Ga6Fe6Y [No. 71] | DFT (PBE) | theoretical band gap 0.0 eV
lithium niobite (LiNbO2) [No. 194], +1% biaxial strain in the (0001) plane | HSE06@PBE | theoretical band gap 2.3 eV
ordered CdSe0.5Te0.5 [No. 129], started as P4/nmm | TPSS | theoretical band gap 0.0 eV
ZnWO4 [P2/c] | HSE06@PBE | theoretical band gap 4.6 eV